DFT results

Within DFT-PBEsol, LiC [Immm, orthorhombic] (-2.25% (100) biaxial strain) is found to have an electron band mass of 0.56 m0.
CdMnSe2 [Pm] (+3% biaxial strain in the (100) plane, other dimensions held) was studied in DFT-r2SCAN, where its electron band mass equals 0.16 m0.
Within DFT-PBE, GeSi2O6 [C222] is found to have an electron band mass of 0.55 m0.
Within DFT (LDA), ordered In0.25Ga0.75S [P3m1, trigonal] (constrained to the InGa3Se4 lattice) is found to have an electron band mass of 0.14 m0.
Within DFT-PBE, SrCaZr2O6 [P4/mmm] is found to have an electron band mass of 0.50 m0.
rhombohedral barium titanium oxide (under uniaxial strain of -3% in the [0001] direction) was studied in DFT-PBEsol (remark: doubtful: the result may have an error that comes from the set-up or the analysis), where its electron band mass equals 1.34 m0. In the lab, BaTiO3 (P4mm) shows an electron mass of 6.5 m_e (n-type).
Within DFT (LDA), Ta3VO10 [Pm] (+3.6% biaxial strain in the (001) plane, other dimensions held) (remark: doubtful) is found to have an electron band mass of 3.54 m0.
Within DFT (LDA), VTaO5 [Pm, monoclinic] (under 3 GPa) (remark: doubtful) is found to have an electron band mass of 0.95 m0.